First-principles data

[PBE] Sr₂ZrNbO₆ (space group P4/mmm, #123), at 4 GPa: atomic volume = 13.6 Å³ per atom